DFT results

Calculations on barium ferroniobate (Ba$_{2}$FeNbO$_{6}$) (space group Fm$\bar{3}$m) with r²SCAN yield a density of 6.45 g/cm³, an energy above competing phases of -26 meV/atom and a cohesive energy of 6.07 eV/atom. Calculations on NaZn$_{2}$InSe$_{4}$ (space group R$\bar{3}$m) with r²SCAN yield a density of 5.15 g/cm³, an energy above competing phases of 26 meV/atom and a cohesive energy of 2.97 eV/atom. Calculations on sodium ferrate(VI) (Na$_{2}$FeO$_{4}$) (space group Cmcm) with r²SCAN yield a largest atomic moment of 1.26 μB, a magnetisation of 0.00 T and a lead of parallel spins over the best other order of -7 meV per magnetic atom. With PBE force theorem, mean field, we obtain for Ca2Ni17 (space group R-3m) (transition: Curie) a mean-field Curie temperature by the force theorem of 310 K.